When an In atom (bonded to 5 O at 2.09 to 2.21 Å) in a-InGaZnO4 (low density, 5.53 g/cc) (non-defective cell, melt-quench realization 7) is calculated with DFT (r2SCAN) (remark: such values missed their lab check, which had only other elements; a learned potential made the glass), the quadrupole coupling constant C_Q of ¹¹⁵In is -127 MHz and the quadrupolar asymmetry is 0.87.